Relaxed structures from a DFT study of these cases:
- bis(2,4-dimethylpentadienyl)ruthenium adsorbed on bare Cu(111)
- the reaction Ru(dmpd)2 → C14H21Ru* + H* (by C-H scission; Ru(dmpd)2 = bis(2,4-dimethylpentadienyl)ruthenium) on bare Cu(111)
- the reaction Ru(dmpd)2 → Ru(dmpd)* + dmpd* (Ru(dmpd)2 = bis(2,4-dimethylpentadienyl)ruthenium) on bare Cu(111)

They can include metastable forms and reference structures, such as a clean host or a free molecule. Learned potentials proposed many of the starting structures, and made any amorphous part.

A slab (C14Cu108H22Ru), relaxed in r2SCAN+rVV10 with the first 54 atoms held:
145
Lattice="13.0813 0 0 -6.5407 11.3288 0 0 0 30" pbc="T T F"
Cu 2.907 0 6
Cu 7.267 0 6
Cu 11.628 0 6
Cu 0.727 1.259 6
Cu 5.087 1.259 6
Cu 9.448 1.259 6
Cu -1.454 2.518 6
Cu 2.907 2.518 6
Cu 7.267 2.518 6
Cu 0.727 3.776 6
Cu 5.087 3.776 6
Cu 9.448 3.776 6
Cu -1.454 5.035 6
Cu 2.907 5.035 6
Cu 7.267 5.035 6
Cu -3.634 6.294 6
Cu 0.727 6.294 6
Cu 5.087 6.294 6
Cu -1.454 7.552 6
Cu 2.907 7.552 6
Cu 7.267 7.552 6
Cu -3.634 8.811 6
Cu 0.727 8.811 6
Cu 5.087 8.811 6
Cu -5.814 10.07 6
Cu -1.454 10.07 6
Cu 2.907 10.07 6
Cu 1.454 0 8.056
Cu 5.814 0 8.056
Cu 10.174 0 8.056
Cu -0.727 1.259 8.056
Cu 3.634 1.259 8.056
Cu 7.994 1.259 8.056
Cu 1.454 2.518 8.056
Cu 5.814 2.518 8.056
Cu 10.174 2.518 8.056
Cu -0.727 3.776 8.056
Cu 3.634 3.776 8.056
Cu 7.994 3.776 8.056
Cu -2.907 5.035 8.056
Cu 1.454 5.035 8.056
Cu 5.814 5.035 8.056
Cu -0.727 6.294 8.056
Cu 3.634 6.294 8.056
Cu 7.994 6.294 8.056
Cu -2.907 7.552 8.056
Cu 1.454 7.552 8.056
Cu 5.814 7.552 8.056
Cu -5.087 8.811 8.056
Cu -0.727 8.811 8.056
Cu 3.634 8.811 8.056
Cu -2.907 10.07 8.056
Cu 1.454 10.07 8.056
Cu 5.814 10.07 8.056
Cu 0 0.008 10.09
Cu 8.708 0 10.099
Cu 2.182 1.262 10.089
Cu 6.542 1.263 10.065
Cu 10.903 1.258 10.082
Cu 0.001 2.523 10.089
Cu 4.365 2.503 10.109
Cu 8.734 2.534 10.123
Cu -2.185 3.786 10.122
Cu 2.187 3.781 10.087
Cu 6.531 3.77 10.085
Cu -0.01 5.032 10.108
Cu 4.361 5.039 10.09
Cu 8.716 5.023 10.084
Cu -2.163 6.3 10.109
Cu 2.18 6.296 10.092
Cu 6.54 6.297 10.085
Cu -0.011 7.548 10.103
Cu -4.355 7.559 10.099
Cu 4.364 7.557 10.093
Cu 2.181 8.815 10.088
Cu 6.538 8.818 10.087
Cu -4.354 10.057 10.112
Cu -0.026 10.064 10.122
Cu 4.365 10.075 10.09
Cu -2.173 11.305 10.117
Cu -2.173 8.807 10.237
Cu 2.875 0.027 12.105
Cu 7.294 0.033 12.128
Cu 11.616 0.001 12.137
Cu 0.721 1.259 12.134
Cu 9.461 1.263 12.119
Cu 2.912 2.518 12.133
Cu 7.271 2.546 12.099
Cu 11.64 2.486 12.108
Cu 0.754 3.748 12.115
Cu 5.084 3.784 12.133
Cu 2.921 5.024 12.136
Cu 7.232 5.047 12.094
Cu 0.787 6.259 12.12
Cu 5.073 6.293 12.138
Cu 9.436 6.26 12.055
Cu 2.923 7.549 12.127
Cu 7.212 7.557 12.105
Cu 0.758 8.795 12.094
Cu 5.067 8.816 12.138
Cu 2.91 10.076 12.118
Cu 7.214 10.084 12.118
Cu 5.091 1.287 12.154
Cu 9.462 3.803 12.231
Cu -1.422 4.986 12.201
Cu -3.723 8.845 12.218
Cu -1.383 7.465 12.25
Cu -1.475 10.08 12.378
H 5.916 0.151 13.067
H -3.491 7.318 13.619
C -0.872 7.484 14.246
H 8.451 3.766 14.283
Ru -2.38 6.133 14.395
H 0.111 7.037 14.436
C -0.843 8.878 14.527
C -3.772 7.941 14.587
H 1.328 9.007 14.618
C -1.992 9.701 14.596
C 9.394 4.081 14.733
C -3.344 9.248 14.74
H 10.148 3.31 14.765
H 0.175 4.832 14.836
H 8.272 7.735 14.833
H -1.195 3.667 14.876
H 0.502 10.546 14.908
H -1.826 10.721 14.931
H -4.154 11.243 14.864
C -0.875 4.679 15.077
C 0.441 9.467 15.062
H -5.344 9.967 15.149
H 7.269 5.635 15.188
C -4.306 10.257 15.315
C 9.26 5.039 15.746
C 7.879 5.525 16.09
H 0.478 9.278 16.142
C -1.339 5.411 16.213
H -4.137 10.362 16.392
C -2.719 5.567 16.494
H 0.529 6.445 16.503
H 7.892 6.473 16.627
H 7.386 4.782 16.723
C -0.373 6.192 17.059
H -2.971 6.277 17.275
H -0.816 7.108 17.452
H -0.066 5.569 17.905

A slab (C14Cu108H22Ru), relaxed in r2SCAN+rVV10 with the first 54 atoms held:
145
Lattice="13.0813 0 0 -6.5407 11.3288 0 0 0 30" pbc="T T F"
Cu 2.907 0 6
Cu 7.267 0 6
Cu 11.628 0 6
Cu 0.727 1.259 6
Cu 5.087 1.259 6
Cu 9.448 1.259 6
Cu -1.454 2.518 6
Cu 2.907 2.518 6
Cu 7.267 2.518 6
Cu 0.727 3.776 6
Cu 5.087 3.776 6
Cu 9.448 3.776 6
Cu -1.454 5.035 6
Cu 2.907 5.035 6
Cu 7.267 5.035 6
Cu -3.634 6.294 6
Cu 0.727 6.294 6
Cu 5.087 6.294 6
Cu -1.454 7.553 6
Cu 2.907 7.553 6
Cu 7.267 7.553 6
Cu -3.634 8.811 6
Cu 0.727 8.811 6
Cu 5.087 8.811 6
Cu -5.814 10.07 6
Cu -1.453 10.07 6
Cu 2.907 10.07 6
Cu 1.454 0 8.056
Cu 5.814 0 8.056
Cu 10.174 0 8.056
Cu -0.727 1.259 8.056
Cu 3.634 1.259 8.056
Cu 7.994 1.259 8.056
Cu 1.454 2.518 8.056
Cu 5.814 2.518 8.056
Cu 10.174 2.518 8.056
Cu -0.727 3.776 8.056
Cu 3.634 3.776 8.056
Cu 7.994 3.776 8.056
Cu -2.907 5.035 8.056
Cu 1.454 5.035 8.056
Cu 5.814 5.035 8.056
Cu -0.727 6.294 8.056
Cu 3.634 6.294 8.056
Cu 7.994 6.294 8.056
Cu -2.907 7.553 8.056
Cu 1.454 7.553 8.056
Cu 5.814 7.553 8.056
Cu -5.087 8.811 8.056
Cu -0.727 8.811 8.056
Cu 3.634 8.811 8.056
Cu -2.907 10.07 8.056
Cu 1.454 10.07 8.056
Cu 5.814 10.07 8.056
Cu -2.147 3.782 10.048
Cu 4.354 -0.001 10.08
Cu 8.725 0.002 10.105
Cu 13.074 0.002 10.097
Cu 2.174 1.263 10.09
Cu 6.535 1.255 10.094
Cu 10.887 1.261 10.117
Cu -0.007 2.516 10.103
Cu 4.361 2.519 10.091
Cu 8.71 2.498 10.071
Cu 2.178 3.774 10.088
Cu 6.55 3.769 10.11
Cu 4.369 5.037 10.082
Cu 0.017 5.051 10.117
Cu 8.714 5.054 10.053
Cu -2.174 6.309 10.121
Cu 2.162 6.296 10.124
Cu 6.548 6.283 10.103
Cu -4.361 7.555 10.096
Cu 4.366 7.553 10.083
Cu -2.177 8.798 10.105
Cu 2.155 8.805 10.12
Cu 6.541 8.809 10.095
Cu 0.011 10.046 10.128
Cu -4.364 10.075 10.092
Cu 4.357 10.069 10.093
Cu -0.01 7.54 10.237
Cu 9.492 3.813 11.951
Cu 2.886 0.006 12.122
Cu 7.274 0.01 12.127
Cu 11.623 0 12.136
Cu 0.713 1.249 12.14
Cu 5.075 1.266 12.114
Cu 2.909 2.501 12.136
Cu 0.74 3.73 12.124
Cu 5.09 3.765 12.126
Cu -1.455 5.023 12.111
Cu 2.955 4.996 12.095
Cu 5.11 6.275 12.121
Cu 9.399 6.275 12.135
Cu 7.247 7.543 12.138
Cu 2.952 7.555 12.09
Cu -3.696 8.828 12.116
Cu 5.094 8.814 12.131
Cu -1.472 10.111 12.081
Cu 2.925 10.084 12.121
Cu 7.248 10.074 12.14
Cu 9.434 1.278 12.224
Cu 7.26 2.495 12.187
Cu 11.612 2.52 12.17
Cu 7.29 4.995 12.192
Cu 0.762 6.206 12.292
Cu -1.571 7.578 12.256
Cu 0.753 8.82 12.289
Ru 8.875 3.106 14.119
C -1.9 7.761 14.341
C 0.57 5.725 14.373
H -0.495 5.589 14.484
C 0.58 8.264 14.548
H -2.023 10.403 14.533
H 1.157 4.843 14.616
H -1.841 6.702 14.558
C 1.19 6.966 14.564
H 3.2 7.806 14.599
H -2.871 8.186 14.582
C -0.794 8.611 14.572
H 3.145 6.035 14.695
H -0.294 10.72 14.779
H 9.853 0.551 14.861
H 6.192 3.591 14.886
H 1.25 9.065 14.853
C 2.636 6.954 14.992
C -1.107 10.023 14.996
H 11.883 1.756 15.061
H 6.985 5.802 15.108
C 9.251 1.353 15.282
C 7.093 3.148 15.302
H 8.333 1.001 15.738
H 6.918 2.179 15.753
C 9.997 2.449 15.819
H -1.12 3.365 15.797
C 8.036 4.08 15.837
H 8.579 6.176 15.78
C 11.499 2.379 15.873
C 7.697 5.544 15.896
H 2.667 7.019 16.086
H -1.276 10.018 16.08
C 9.372 3.691 16.153
H 10.046 4.499 16.43
H 11.814 1.922 16.817
H 7.227 5.779 16.858

A slab (C14Cu108H22Ru), relaxed in r2SCAN+rVV10 with the first 54 atoms held:
145
Lattice="13.0813 0 0 -6.5407 11.3288 0 0 0 30" pbc="T T F"
Cu 2.907 0 6
Cu 7.267 0 6
Cu 11.628 0 6
Cu 0.727 1.259 6
Cu 5.087 1.259 6
Cu 9.448 1.259 6
Cu -1.454 2.518 6
Cu 2.907 2.518 6
Cu 7.267 2.518 6
Cu 0.727 3.776 6
Cu 5.087 3.776 6
Cu 9.448 3.776 6
Cu -1.454 5.035 6
Cu 2.907 5.035 6
Cu 7.267 5.035 6
Cu -3.634 6.294 6
Cu 0.727 6.294 6
Cu 5.087 6.294 6
Cu -1.454 7.552 6
Cu 2.907 7.552 6
Cu 7.267 7.552 6
Cu -3.634 8.811 6
Cu 0.727 8.811 6
Cu 5.087 8.811 6
Cu -5.814 10.07 6
Cu -1.454 10.07 6
Cu 2.907 10.07 6
Cu 1.454 0 8.056
Cu 5.814 0 8.056
Cu 10.174 0 8.056
Cu -0.727 1.259 8.056
Cu 3.634 1.259 8.056
Cu 7.994 1.259 8.056
Cu 1.454 2.518 8.056
Cu 5.814 2.518 8.056
Cu 10.174 2.518 8.056
Cu -0.727 3.776 8.056
Cu 3.634 3.776 8.056
Cu 7.994 3.776 8.056
Cu -2.907 5.035 8.056
Cu 1.454 5.035 8.056
Cu 5.814 5.035 8.056
Cu -0.727 6.294 8.056
Cu 3.634 6.294 8.056
Cu 7.994 6.294 8.056
Cu -2.907 7.552 8.056
Cu 1.454 7.552 8.056
Cu 5.814 7.552 8.056
Cu -5.087 8.811 8.056
Cu -0.727 8.811 8.056
Cu 3.634 8.811 8.056
Cu -2.907 10.07 8.056
Cu 1.454 10.07 8.056
Cu 5.814 10.07 8.056
Cu 4.354 0 10.081
Cu 8.726 -0.001 10.1
Cu 13.076 0.001 10.096
Cu 2.174 1.264 10.091
Cu 6.536 1.256 10.095
Cu 10.889 1.26 10.114
Cu -0.008 2.516 10.105
Cu 4.362 2.521 10.092
Cu 8.711 2.499 10.072
Cu -2.15 3.782 10.053
Cu 2.177 3.774 10.089
Cu 6.551 3.769 10.11
Cu 4.369 5.036 10.083
Cu 0.016 5.051 10.117
Cu 8.714 5.053 10.055
Cu -2.174 6.31 10.122
Cu 2.162 6.294 10.125
Cu 6.548 6.284 10.103
Cu -4.361 7.556 10.096
Cu 4.366 7.552 10.083
Cu -2.176 8.799 10.105
Cu 2.155 8.803 10.119
Cu 6.543 8.81 10.096
Cu 0.011 10.045 10.127
Cu -4.363 10.075 10.092
Cu 4.358 10.068 10.093
Cu -0.01 7.538 10.236
Cu 9.482 3.817 11.964
Cu 2.885 0.006 12.122
Cu 7.274 0.009 12.123
Cu 0.712 1.25 12.138
Cu 5.076 1.267 12.112
Cu 2.908 2.501 12.135
Cu 0.736 3.73 12.126
Cu 5.094 3.765 12.128
Cu -1.457 5.024 12.111
Cu 2.956 4.994 12.096
Cu 5.11 6.275 12.121
Cu 9.399 6.278 12.131
Cu 7.248 7.545 12.139
Cu 2.953 7.552 12.09
Cu -3.695 8.829 12.117
Cu 5.095 8.812 12.132
Cu -1.472 10.111 12.081
Cu 2.926 10.075 12.117
Cu 7.249 10.075 12.141
Cu 5.084 11.326 12.133
Cu 9.436 1.261 12.205
Cu 7.264 2.496 12.19
Cu 11.603 2.518 12.174
Cu 7.287 5 12.188
Cu 0.762 6.206 12.293
Cu -1.569 7.579 12.259
Cu 0.754 8.819 12.283
Ru 8.925 3.008 14.12
C -1.883 7.787 14.347
C 0.573 5.735 14.375
H -0.494 5.604 14.486
C 0.599 8.275 14.544
H -1.995 10.429 14.539
H 1.155 4.852 14.619
H -1.825 6.729 14.568
C 1.2 6.973 14.564
H 3.215 7.802 14.599
H -2.852 8.216 14.59
C -0.772 8.632 14.57
H 3.151 6.031 14.698
H 9.988 0.467 14.814
H 1.277 9.072 14.843
H -0.261 10.739 14.755
H 6.228 3.385 14.892
C 2.646 6.953 14.992
C -1.073 10.048 14.991
H 11.974 1.713 15.055
C 9.359 1.242 15.247
H 6.931 5.613 15.179
C 7.142 2.962 15.299
H 8.453 0.852 15.695
H 6.998 1.979 15.73
C 10.067 2.351 15.808
H -1.084 3.332 15.772
H 8.523 6.027 15.831
C 11.57 2.332 15.86
C 8.052 3.913 15.857
C 7.665 5.364 15.949
H 2.675 7.021 16.086
H -1.223 10.053 16.077
C 9.402 3.564 16.167
H 10.047 4.388 16.462
H 11.901 1.898 16.81
H 7.206 5.562 16.924

A slab (C14Cu108H22Ru), relaxed in r2SCAN+rVV10 with the first 54 atoms held:
145
Lattice="13.0813 0 0 -6.5407 11.3288 0 0 0 30" pbc="T T F"
Cu 2.907 0 6
Cu 7.267 0 6
Cu 11.628 0 6
Cu 0.727 1.259 6
Cu 5.087 1.259 6
Cu 9.448 1.259 6
Cu -1.454 2.518 6
Cu 2.907 2.518 6
Cu 7.267 2.518 6
Cu 0.727 3.776 6
Cu 5.087 3.776 6
Cu 9.448 3.776 6
Cu -1.454 5.035 6
Cu 2.907 5.035 6
Cu 7.267 5.035 6
Cu -3.634 6.294 6
Cu 0.727 6.294 6
Cu 5.087 6.294 6
Cu -1.454 7.552 6
Cu 2.907 7.552 6
Cu 7.267 7.552 6
Cu -3.634 8.811 6
Cu 0.727 8.811 6
Cu 5.087 8.811 6
Cu -5.814 10.07 6
Cu -1.454 10.07 6
Cu 2.907 10.07 6
Cu 1.454 0 8.056
Cu 5.814 0 8.056
Cu 10.174 0 8.056
Cu -0.727 1.259 8.056
Cu 3.634 1.259 8.056
Cu 7.994 1.259 8.056
Cu 1.454 2.518 8.056
Cu 5.814 2.518 8.056
Cu 10.174 2.518 8.056
Cu -0.727 3.776 8.056
Cu 3.634 3.776 8.056
Cu 7.994 3.776 8.056
Cu -2.907 5.035 8.056
Cu 1.454 5.035 8.056
Cu 5.814 5.035 8.056
Cu -0.727 6.294 8.056
Cu 3.634 6.294 8.056
Cu 7.994 6.294 8.056
Cu -2.907 7.552 8.056
Cu 1.454 7.552 8.056
Cu 5.814 7.552 8.056
Cu -5.087 8.811 8.056
Cu -0.727 8.811 8.056
Cu 3.634 8.811 8.056
Cu -2.907 10.07 8.056
Cu 1.454 10.07 8.056
Cu 5.814 10.07 8.056
Cu 2.178 1.25 10.099
Cu 6.537 1.255 10.095
Cu 10.899 1.253 10.105
Cu -0.006 2.52 10.09
Cu 4.357 2.514 10.096
Cu 8.715 2.514 10.094
Cu 2.177 3.774 10.095
Cu 6.532 3.77 10.095
Cu 10.894 3.779 10.093
Cu 0.001 5.036 10.096
Cu 4.358 5.029 10.093
Cu 8.712 5.029 10.088
Cu -2.178 6.291 10.087
Cu 2.183 6.291 10.095
Cu 6.542 6.301 10.106
Cu -4.363 7.559 10.124
Cu 0.009 7.553 10.088
Cu 4.365 7.559 10.102
Cu -2.184 8.81 10.107
Cu 2.196 8.817 10.11
Cu -4.352 10.056 10.113
Cu 0.005 10.069 10.088
Cu 4.362 10.072 10.066
Cu -2.199 11.326 10.121
Cu 2.187 11.32 10.112
Cu 6.532 11.322 10.105
Cu 6.549 8.829 10.153
Cu 7.268 -0.001 12.136
Cu 0.701 1.315 12.109
Cu 5.083 1.26 12.14
Cu 9.426 1.28 12.133
Cu 2.908 2.531 12.129
Cu 7.252 2.51 12.137
Cu 11.616 2.521 12.13
Cu 0.727 3.786 12.134
Cu 5.083 3.774 12.137
Cu 9.441 3.764 12.135
Cu -1.447 5.02 12.132
Cu 2.906 5.029 12.138
Cu 7.261 5.009 12.122
Cu 9.459 6.238 12.1
Cu 0.732 6.286 12.137
Cu 5.072 6.285 12.122
Cu -1.416 7.525 12.106
Cu 2.894 7.527 12.133
Cu 0.735 8.81 12.128
Cu -1.424 10.078 12.114
Cu 2.896 0.019 12.188
Cu 11.599 0.006 12.16
Cu 7.249 7.52 12.172
Cu -3.582 8.762 12.176
Cu 5.06 8.819 12.153
Cu -5.769 10.149 12.176
Cu 2.904 10.067 12.188
H 4.372 10.073 13.124
C -4.894 10.423 14.039
H -2.793 7.65 14.298
H -4.069 11.097 14.306
C -4.568 9.02 14.4
H -5.8 10.8 14.519
C 7.41 8.098 14.602
C -3.193 8.62 14.565
H 6.421 8.551 14.551
H -2.459 9.42 14.615
H 5.841 5.528 14.816
H 9.512 6.105 14.81
C 7.478 6.815 15.226
C 8.719 6.187 15.547
C 6.181 6.18 15.633
H 5.391 6.908 15.822
H 8.642 5.307 16.178
Ru -4.359 8.189 16.408
H -2.602 11.317 16.438
H 6.316 5.55 16.512
H -1.332 10.079 16.515
H 6.133 10.513 16.957
C -2.132 10.564 17.073
H 5.439 8.917 17.296
H -1.701 7.971 17.415
H -4.678 10.992 17.43
C -3.113 9.552 17.605
C 6.115 9.687 17.669
C -4.465 9.97 17.732
C -2.695 8.195 17.79
C 7.485 9.114 17.915
H -1.666 11.082 17.917
H 6.763 7.129 18.204
C 7.659 7.741 18.255
H 5.695 10.058 18.609
H -2.948 7.642 18.681
H 8.34 7.445 19.039

A slab (C14Cu108H22Ru), relaxed in r2SCAN+rVV10 with the first 54 atoms held:
145
Lattice="13.0813 0 0 -6.5407 11.3288 0 0 0 30" pbc="T T F"
Cu 2.907 0 6
Cu 7.267 0 6
Cu 11.628 0 6
Cu 0.727 1.259 6
Cu 5.087 1.259 6
Cu 9.448 1.259 6
Cu -1.454 2.518 6
Cu 2.907 2.518 6
Cu 7.267 2.518 6
Cu 0.727 3.776 6
Cu 5.087 3.776 6
Cu 9.448 3.776 6
Cu -1.454 5.035 6
Cu 2.907 5.035 6
Cu 7.267 5.035 6
Cu -3.634 6.294 6
Cu 0.727 6.294 6
Cu 5.087 6.294 6
Cu -1.454 7.552 6
Cu 2.907 7.552 6
Cu 7.267 7.552 6
Cu -3.634 8.811 6
Cu 0.727 8.811 6
Cu 5.087 8.811 6
Cu -5.814 10.07 6
Cu -1.454 10.07 6
Cu 2.907 10.07 6
Cu 1.454 0 8.056
Cu 5.814 0 8.056
Cu 10.174 0 8.056
Cu -0.727 1.259 8.056
Cu 3.634 1.259 8.056
Cu 7.994 1.259 8.056
Cu 1.454 2.518 8.056
Cu 5.814 2.518 8.056
Cu 10.174 2.518 8.056
Cu -0.727 3.776 8.056
Cu 3.634 3.776 8.056
Cu 7.994 3.776 8.056
Cu -2.907 5.035 8.056
Cu 1.454 5.035 8.056
Cu 5.814 5.035 8.056
Cu -0.727 6.294 8.056
Cu 3.634 6.294 8.056
Cu 7.994 6.294 8.056
Cu -2.907 7.552 8.056
Cu 1.454 7.552 8.056
Cu 5.814 7.552 8.056
Cu -5.087 8.811 8.056
Cu -0.727 8.811 8.056
Cu 3.634 8.811 8.056
Cu -2.907 10.07 8.056
Cu 1.454 10.07 8.056
Cu 5.814 10.07 8.056
Cu 0.002 0.004 10.087
Cu 4.356 0.002 10.087
Cu 8.722 0.003 10.096
Cu 2.178 1.255 10.093
Cu 6.54 1.252 10.086
Cu 10.898 1.261 10.085
Cu -0.004 2.52 10.084
Cu 4.356 2.513 10.094
Cu 8.733 2.539 10.127
Cu 2.183 3.776 10.087
Cu 6.536 3.769 10.086
Cu -0.026 5.033 10.123
Cu 4.362 5.033 10.092
Cu 8.723 5.008 10.116
Cu -2.17 6.29 10.126
Cu 2.186 6.291 10.085
Cu 6.54 6.289 10.081
Cu -4.363 7.56 10.094
Cu -0.001 7.558 10.097
Cu 4.365 7.552 10.093
Cu -2.192 8.805 10.129
Cu 2.191 8.811 10.088
Cu 6.543 8.813 10.092
Cu -4.346 10.043 10.133
Cu 0 10.065 10.085
Cu 4.363 10.071 10.094
Cu 10.885 3.802 10.182
Cu 7.275 0.01 12.126
Cu 0.734 1.249 12.13
Cu 5.079 1.265 12.138
Cu 9.453 1.256 12.116
Cu -1.432 2.491 12.098
Cu 2.908 2.511 12.136
Cu 7.229 2.506 12.099
Cu 0.747 3.756 12.097
Cu 5.074 3.775 12.129
Cu 2.911 5.025 12.13
Cu 7.232 5.032 12.103
Cu 0.78 6.297 12.094
Cu 5.067 6.288 12.135
Cu 9.402 6.263 12.077
Cu 7.218 7.537 12.097
Cu 2.918 7.558 12.131
Cu 0.765 8.838 12.104
Cu 5.079 8.812 12.133
Cu -1.438 10.118 12.098
Cu 2.917 10.079 12.136
Cu 7.251 10.074 12.107
Cu -3.629 11.326 12.126
Cu 5.092 11.323 12.128
Cu -1.424 7.571 12.162
Cu -1.455 5.096 12.303
Cu -3.612 8.753 12.274
Cu 9.417 3.757 12.39
H -0.694 8.513 13.762
H -1.226 4.047 14.077
H -3.975 9.308 14.076
Ru -2.652 6.686 14.332
H 8.821 2.147 14.385
C 9.525 2.976 14.433
H 7.897 7.974 14.376
C -1.088 5.039 14.532
C -4.138 8.279 14.473
H 10.552 2.674 14.599
H -0.033 5.308 14.568
H 7.002 3.516 14.713
C -1.029 7.964 14.7
H 7.193 5.265 14.867
C 9.048 4.145 15.032
H -0.128 7.396 14.961
H 0.04 10.572 15.127
C 7.563 4.3 15.226
C 9.859 5.101 15.748
C -1.813 5.31 15.742
C -1.311 9.022 15.703
C -3.568 8.087 15.783
C -0.225 9.996 16.023
C -2.532 9.031 16.242
H 7.331 4.243 16.296
H 0.689 9.479 16.335
H 7.777 6.995 16.512
H 9.348 5.483 16.624
H -0.219 6.323 16.788
H -0.522 10.694 16.806
C 8.553 7.669 16.874
C -1.119 5.746 16.998
H -2.799 9.732 17.033
H 8.054 8.57 17.25
H -0.816 4.862 17.569
H -1.775 6.347 17.628
H -4.026 7.209 17.729
